Calculations on cubic AlCuIrNi [F-43m] with DFT-PBEsol yield an elastic constant C44 of 128.5 GPa and a Poisson's ratio (Hill average) of 0.359. Calculations on Cd3Zn2SeTe4 [I-4m2] with Stillinger-Weber (force field) yield an elastic constant C44 of 27.18 GPa, a Poisson's ratio (Hill average) of 0.306, a longitudinal speed of sound in a polycrystal of 3.739 km/s, a transverse speed of sound in a polycrystal of 1.976 km/s and an elastic Debye temperature of 210.7 K.